With r2SCAN, we obtain for the (110) surface of LiSb3O4Cl2 (space group Amm2) a specific surface energy of 0.4 J/m^2. Calculations on a (1 -1 0)-oriented surface of P2Br4 (space group #2) with r2SCAN+D4 yield a specific surface energy of 0.1 J/m^2. With r2SCAN, we obtain for a (2 0 -1)-oriented surface of AlPSe2S2 (space group #5) a specific surface energy of 0.0 J/m^2. Calculations on a (2 1 1)-oriented surface of Co3PdN (space group #221) with r2SCAN yield a specific surface energy of 2.0 J/m^2. With PBEsol, we obtain for a (0 0 1)-oriented surface of MnCoCuGe2 (space group #51) a specific surface energy of 1.8 J/m^2. With r2SCAN, we obtain for a (0 0 1)-oriented surface of ordered Hg0.4Cd0.6Se0.2S0.8 (space group #119) a specific surface energy of 0.2 J/m^2. With r2SCAN, we obtain for a (11-23)-oriented surface of ordered Hg0.2Cd0.8S (space group #160) a specific surface energy of 0.5 J/m^2. With r2SCAN, we obtain for a (0 2 1)-oriented surface of Mn5Fe3 (space group #65) a specific surface energy of 2.1 J/m^2. Calculations on a (0 0 1)-oriented surface of TlBi2F7 (space group #14) with r2SCAN+rVV10 yield a specific surface energy of 0.3 J/m^2. Calculations on a (3 3 2)-oriented surface of La3Ni4Ga4 (space group #217) with r2SCAN yield a specific surface energy of 1.3 J/m^2. With r2SCAN, we obtain for a (10-13)-oriented surface of K3I2Br (space group #164) a specific surface energy of 0.2 J/m^2. With r2SCAN, we obtain for a (1 0 7)-oriented surface of Sr2Cu6As5 (space group #139) a specific surface energy of 0.5 J/m^2. Calculations on the (201) surface of NdNi2Bi2 (space group P4/nmm) (no spin) with r2SCAN yield a specific surface energy of 0.7 J/m^2. With r2SCAN, we obtain for a (1 3 0)-oriented surface of Y2ZnSi3 (space group #70) a specific surface energy of 1.1 J/m^2. Calculations on a (21-31)-oriented surface of La2PtGe3 (space group #164) with r2SCAN yield a specific surface energy of 1.1 J/m^2. Calculations on a (21-30)-oriented surface of omega-phase Zr with r2SCAN yield a specific surface energy of 2.0 J/m^2. In the lab, Zr (α (hcp), P63/mmc) shows a mean surface energy of 1.9 J/m².